- WMoSi4, (100)-oriented film, about 8 Å thick ({001} on the underlying tetragonal axes), with As for the outermost Si: PW91 electronic density of states near the Fermi level (within about 0.2 eV) 0.698 states/eV per atom
- TiO, (11-20)-oriented film, about 8 Å thick, with Sn for the outermost Ti: DFT-PBEsol electronic density of states near the Fermi level (within about 0.2 eV) 0.494 states/eV per atom
- CoCu (P-6m2): DFT-PBE electronic density of states near the Fermi level (within about 0.2 eV) 0.976 states/eV per atom, mean carrier speed at the Fermi energy 3.301 10⁵ m/s, electron spin polarization in an energy window around EF -66.06 %, largest atomic spin magnetic moment 1.600 Bohr magnetons
- In (Fm-3m), (311) slab, 9.7 Å film: r2SCAN+D4 electronic density of states near the Fermi level (within about 0.2 eV) 0.421 states/eV per atom
- PtInGa (F-43m), (110) slab, 4.4 Å film: revPBE electronic density of states near the Fermi level (within about 0.2 eV) 0.557 states/eV per atom
- ZrSeTe (P3m1), two-dimensional crystal, 5 layers: PW91 electronic density of states near the Fermi level (within about 0.2 eV) 0.258 states/eV per atom
- W3Mn (R-3m): DFT (LDA) electronic density of states near the Fermi level (within about 0.2 eV) 0.806 states/eV per atom, mean carrier speed at the Fermi energy 4.675 10⁵ m/s, electron spin polarization in an energy window around EF 30.66 %, largest atomic spin magnetic moment 1.260 Bohr magnetons
- TiMoAlC (P-3m1), (11-20) surface, 7.6 Å film: DFT-r2SCAN electronic density of states near the Fermi level (within about 0.2 eV) 0.619 states/eV per atom
- Pt (Fm-3m), (111) slab, 6.8 Å film: DFT-PBEsol electronic density of states near the Fermi level (within about 0.2 eV) 2.172 states/eV per atom
- B33 ZrNi (Cmcm), (010) surface, 14.8 Å film: DFT (LDA) electronic density of states near the Fermi level (within about 0.2 eV) 0.882 states/eV per atom
- Th2SiGe (Pmc21), (010) surface, 17.6 Å film: DFT-PBEsol electronic density of states near the Fermi level (within about 0.2 eV) 0.794 states/eV per atom
- Pt2Mo-type VNi2, (010) slab, 8.9 Å film: DFT-PBEsol electronic density of states near the Fermi level (within about 0.2 eV) 1.338 states/eV per atom
- TaNbC2 (R-3m), (11-20) slab, 9.4 Å film: WC electronic density of states near the Fermi level (within about 0.2 eV) 0.377 states/eV per atom
- alpha-MoGe2, (100) slab, 9.5 Å film: WC electronic density of states near the Fermi level (within about 0.2 eV) 0.592 states/eV per atom
- RhO2 (P42/mnm), (100) slab, 11.2 Å film: DFT-PBEsol electronic density of states near the Fermi level (within about 0.2 eV) 0.839 states/eV per atom
- hexagonal MoP, (11-20) slab, 11.2 Å film: DFT-PBE electronic density of states near the Fermi level (within about 0.2 eV) 0.707 states/eV per atom
- InBi (P63/mmc), (10-10) slab, 3.6 Å film: PBE+D3(BJ) (remark: doubtful) electronic density of states near the Fermi level (within about 0.2 eV) 0.500 states/eV per atom
- RhCoAl2 (P4/mmm), (110) slab, 4.2 Å film: DFT-PBE electronic density of states near the Fermi level (within about 0.2 eV) 0.885 states/eV per atom, largest atomic spin magnetic moment 0.817 Bohr magnetons
- hexagonal ReB2, (10-10) slab, 10.1 Å film: DFT-r2SCAN electronic density of states near the Fermi level (within about 0.2 eV) 0.258 states/eV per atom
- Zr2CS MAX phase (P63/mmc), (11-20) slab, 8.5 Å film: DFT-r2SCAN electronic density of states near the Fermi level (within about 0.2 eV) 0.454 states/eV per atom
- Nb2W3Mo2 (C2/m), (100) slab, 9.9 Å film: DFT (LDA) electronic density of states near the Fermi level (within about 0.2 eV) 0.765 states/eV per atom
- MoC, (10-10)-oriented film, about 10 Å thick: DFT-r2SCAN electronic density of states near the Fermi level (within about 0.2 eV) 0.382 states/eV per atom
- WC-type MoN (P-6m2), (11-20) surface, 7.2 Å film: DFT (LDA) electronic density of states near the Fermi level (within about 0.2 eV) 0.692 states/eV per atom
- CoCuAl (I4mm), (100) slab, 5.7 Å film: DFT-r2SCAN electronic density of states near the Fermi level (within about 0.2 eV) 0.914 states/eV per atom
- Ti2CuAl (Pmmm): DFT-PBEsol electronic density of states near the Fermi level (within about 0.2 eV) 0.963 states/eV per atom, mean carrier speed at the Fermi energy 3.159 10⁵ m/s
- bcc Fe (Im-3m), (001) slab, 4.2 Å film: DFT-PBE electronic density of states near the Fermi level (within about 0.2 eV) 1.241 states/eV per atom, electron spin polarization in an energy window around EF -70.38 %, largest atomic spin magnetic moment 2.930 Bohr magnetons
- PtZnSn2 (P-3m1), (10-10) slab, 15.2 Å film: DFT-r2SCAN electronic density of states near the Fermi level (within about 0.2 eV) 0.390 states/eV per atom
- NbWS4 (Cm), two-dimensional crystal, 2 layers: PBE+D3(BJ) electronic density of states near the Fermi level (within about 0.2 eV) 0.459 states/eV per atom
- CuSnO2 (P4mm), two-dimensional crystal, 1 layer: PBE+D3 (remark: doubtful) electronic density of states near the Fermi level (within about 0.2 eV) 0.256 states/eV per atom
- bcc K: WC electronic density of states near the Fermi level (within about 0.2 eV) 0.757 states/eV per atom, mean carrier speed at the Fermi energy 8.329 10⁵ m/s
- Fe2CoPd (P4/mmm), (110) slab, 5.8 Å film: DFT-PBE electronic density of states near the Fermi level (within about 0.2 eV) 0.699 states/eV per atom, largest atomic spin magnetic moment 3.007 Bohr magnetons
- ZrTiNbN3 (P3m1), (11-20) slab, 9.3 Å film: DFT-r2SCAN electronic density of states near the Fermi level (within about 0.2 eV) 0.422 states/eV per atom